AgInSe2 (R-3m) by r2SCAN+rVV10 => magnetic moment 0.0 μB/atom
monoclinic Li$_6$O$_4$ (P2/m) by r2SCAN => calculated smallest valence-to-conduction band separation at the same k-point 3.19 eV
tetragonal CsBa$_2$Be$_2$BC$_6$O$_{18}$ (I$\bar{4}$2d) by HSE06 => calculated E$_{gap}$ 6.7 eV
orthorhombic Fe$_2$HfSi$_2$ (Pbcm) by r2SCAN => shear modulus G 104 GPa, elastic modulus 260 GPa
Ti4MnInGaAl (Pmmm), (201) surface by r2SCAN => WF 4.4 eV
Mn3Fe2SiC (Fd-3m), double counting: fixed, bands: r2scan, kelvin: 600 by r2SCAN+DMFT at 600 K with a fixed double counting, paramagnetic => calculated paramagnetic-phase band gap from dynamical mean-field theory 0.0 eV
rhombohedral InBiTe$_2$ (R$\bar{3}$m) by r2SCAN+rVV10 => ΔE$_f$ -0.3 eV per atom
(0 1 0)-oriented monoclinic In$_2$Se$_2$S surface (Cc) by r2SCAN+rVV10 => valence band maximum below the vacuum level 6.0 eV